First-principles data

La<sub>2</sub>ZnIn<sub>8</sub> (P4/mmm, No. 123)
functional: r²SCAN
optical absorption per unit volume of a small spherical particle in water between 400 and 700 nm: 15 μm²/μm³
optical absorption per unit volume of a small spherical particle in water between 700 and 1350 nm: 3.1 μm²/μm³

TaMn2FeC (P4/mmm)
functional: r²SCAN
optical absorption per unit volume of a small spherical particle in water between 400 and 700 nm: 7.6 μm²/μm³
optical absorption per unit volume of a small spherical particle in water between 700 and 1350 nm: 2.8 μm²/μm³

Mn3B2 (P4/mbm)
functional: r²SCAN
optical absorption per unit volume of a small spherical particle in water between 400 and 700 nm: 15 μm²/μm³
optical absorption per unit volume of a small spherical particle in water between 700 and 1350 nm: 3.7 μm²/μm³

Ba2Cu2As3 (Cmcm)
functional: r²SCAN+rVV10
optical absorption per unit volume of a small spherical particle in water between 400 and 700 nm: 13 μm²/μm³
optical absorption per unit volume of a small spherical particle in water between 700 and 1350 nm: 7.2 μm²/μm³